Calculations on a Ga atom (bonded to 5 O; to 4 O without the defect; 3.20 Å from the defect) at an O vacancy (charge 0; the missing O was bonded to 1 Ga and 3 Zn; nearest metals Zn at 1.5 Å, Zn at 1.6 Å, Zn at 1.9 Å, Ga at 2.6 Å and Zn at 3.1 Å) in amorphous In-Ga-Zn oxide (In:Ga:Zn = 1:3:6) with r2SCAN (remark: such values missed their lab check; a learned potential made the glass; includes a lasting rearrangement of the glass) yield a NQCC C_Q for Ga-71 of -11.8 MHz and an asymmetry parameter of the nuclear quadrupole interaction of 0.56. With HSE06 on r2SCAN geometries, we obtain for a Ga atom (bonded to 5 O; 3.86 Å from the defect) at an O vacancy holding one H (charge -1; as H on metal; the missing O was bonded to 4 Ga; nearest metals Ga at 1.2 Å, Ga at 1.5 Å, Ga at 3.2 Å, Ga at 3.4 Å and Ga at 3.4 Å) in non-crystalline Ga2O3 (remark: such values missed their lab check; a learned potential made the glass; metals trap two of the electrons, and in HSE06 such forms are almost never as stable as charge +1) a NQCC C_Q for Ga-71 of 14.9 MHz. Calculations on a Ga atom (with a share of the trapped electrons; neighbours O at 1.87, 1.89 and 1.93 Å; nearest metal In at 2.69 Å; 4.56 Å from the defect) at interstitial H (charge -1; as a hydroxyl; nearest metals Ga at 2.5 Å, In at 2.6 Å, Ga at 2.6 Å, In at 2.8 Å and Ga at 2.9 Å) in amorphous In-Ga oxide (In:Ga = 1:2) with LAK on r2SCAN geometries (remark: such values missed their lab check; a learned potential made the glass; metals trap two of the electrons, and in HSE06 such forms are almost never as stable as charge +1; includes a lasting rearrangement of the glass) yield a NQCC C_Q for Ga-71 of 13.9 MHz and an asymmetry parameter of the nuclear quadrupole interaction of 0.74. Calculations on a Ga atom (bonded to 4 O at 1.80 to 1.90 Å) in non-crystalline In–Ga–Zn oxide with [In]:[Ga]:[Zn] = 3:1:2 (quenched structure 3, no defects) with HSE06 on r2SCAN geometries (remark: such values missed their lab check; a learned potential made the glass) yield a NQCC C_Q for Ga-71 of -17.0 MHz. With HSE06 on r2SCAN geometries, we obtain for a Ga atom (bonded to 4 O; 3.96 Å from the defect) at an O vacancy (charge 0; the missing O was bonded to 3 Ga; nearest metals Ga at 1.4 Å, Ga at 1.5 Å, Ga at 2.1 Å, Ga at 3.2 Å and Ga at 3.3 Å) in amorphous Ga-Zn oxide (Ga:Zn = 5:1) (remark: such values missed their lab check; a learned potential made the glass) a NQCC C_Q for Ga-71 of -9.4 MHz. Calculations on a Ga atom (bonded to 5 O; 3.01 Å from the defect) at interstitial H (charge -1; as H on metal; nearest metals Zn at 1.8 Å, In at 1.9 Å, Zn at 2.9 Å, Ga at 3.0 Å and Zn at 3.2 Å) in non-crystalline In–Ga–Zn oxide with [In]:[Ga]:[Zn] = 1:1:2 with r2SCAN (remark: such values missed their lab check; a learned potential made the glass; usually not the lowest form at this charge) yield a NQCC C_Q for Ga-71 of 24.4 MHz and an asymmetry parameter of the nuclear quadrupole interaction of 0.45. Calculations on a Ga atom (bonded to 4 O; 3.07 Å from the defect) at an O vacancy (charge +2; the missing O was bonded to 1 In and 2 Ga; nearest metals Ga at 2.6 Å, In at 2.7 Å, Ga at 3.1 Å, Ga at 3.3 Å and Zn at 3.4 Å) in non-crystalline In–Ga–Zn oxide with [In]:[Ga]:[Zn] = 1:4:1 with r2SCAN (remark: such values missed their lab check; a learned potential made the glass; includes a lasting rearrangement of the glass) yield a NQCC C_Q for Ga-71 of 11.9 MHz and an asymmetry parameter of the nuclear quadrupole interaction of 0.80. With HSE06 on r2SCAN geometries, we obtain for a Ga atom (bonded to 4 O; 3.79 Å from the defect) at an O vacancy (charge 0; the missing O was bonded to 1 In and 2 Zn; nearest metals Zn at 1.9 Å, In at 1.9 Å, Zn at 2.3 Å, Ga at 2.8 Å and Ga at 3.0 Å) in non-crystalline InGaZnO4 (remark: such values missed their lab check; a learned potential made the glass) a NQCC C_Q for Ga-71 of 11.3 MHz. Calculations on a Ga atom (bonded to 4 O at 1.83 to 1.90 Å) in amorphous In-Ga-Zn oxide (In:Ga:Zn = 2:3:1) (defect-free, quenched sample 1) with r2SCAN with semicore states (remark: such values missed their lab check; a learned potential made the glass) yield a NQCC C_Q for Ga-71 of 7.9 MHz. Calculations on a Ga atom (bonded to 4 O; 3.30 Å from the defect) at interstitial H (charge -1; as a hydroxyl; nearest metals In at 2.7 Å, In at 2.7 Å, In at 2.7 Å, Ga at 2.8 Å and In at 3.2 Å) in amorphous In-Ga oxide (In:Ga = 3:1) with HSE06 on r2SCAN geometries (remark: such values missed their lab check; a learned potential made the glass; metals trap two of the electrons, and in HSE06 such forms are almost never as stable as charge +1; includes a lasting rearrangement of the glass) yield a NQCC C_Q for Ga-71 of 16.2 MHz. Calculations on a Ga atom (bonded to 5 O; 3.70 Å from the defect) at an O vacancy holding two H (charge 0; as two H on metals; the missing O was bonded to 1 Ga and 3 Zn; nearest metals Ga at 1.8 Å, Zn at 2.0 Å, Zn at 2.2 Å, Zn at 2.2 Å and Ga at 3.0 Å) in non-crystalline In–Ga–Zn oxide with [In]:[Ga]:[Zn] = 1:3:2 with HSE06 on r2SCAN geometries (remark: such values missed their lab check; a learned potential made the glass) yield a NQCC C_Q for Ga-71 of 32.1 MHz. With HSE06 on r2SCAN geometries, we obtain for a Ga atom (neighbours O at 1.86, 1.86, 1.96, 2.01 and 2.02 Å; nearest metal Ga at 2.81 Å; 2.97 Å from the defect) at interstitial H (charge +1; as a hydroxyl; nearest metals Ga at 2.4 Å, Ga at 2.5 Å, In at 2.7 Å, Ga at 2.8 Å and Ga at 3.0 Å) in non-crystalline In-Ga oxide of metal composition In:Ga = 1:5 (remark: such values missed their lab check; a learned potential made the glass) a NQCC C_Q for Ga-71 of -16.8 MHz and an asymmetry parameter of the nuclear quadrupole interaction of 0.87.